First-principles data

CaMg2(PO4)2 (P-3) was studied in r2SCAN, where its E_f equals -2.9 eV/atom.
LaZnIn (P63/mmc, No. 194) was studied in r2SCAN, where its E_f equals -0.6 eV/atom.
Within r2SCAN, Cs2MnS2 (Ibam, No. 72) is found to have an E_f of -1.3 eV/atom.
Within r2SCAN, Bi7Ta3O18 (P1, No. 1) is found to have an E_f of -2.0 eV/atom.
Within r2SCAN, LiAlSe2 (I-42d, No. 122) is found to have an E_f of -1.3 eV/atom.
Within r2SCAN, Zn3Al2S6 (R3) is found to have an E_f of -1.1 eV/atom.
Within PBEsol, NiIrSi (Pnma, No. 62) is found to have an E_f of -0.6 eV/atom.
Ti2MoAu (P4/mmm) was studied in r2SCAN, where its E_f equals -0.4 eV/atom.
Within r2SCAN, BaAl(BO3)F2 (P63/m, No. 176) is found to have an E_f of -3.5 eV/atom.
YNiAl5 (Cmcm, No. 63) was studied in r2SCAN, where its E_f equals -0.3 eV/atom.
Within r2SCAN, Rb2LiMnH6 (P-3m1) is found to have an E_f of -0.3 eV/atom.
Sc3Co2Ga9 (Immm, No. 71) was studied in r2SCAN, where its E_f equals -0.5 eV/atom.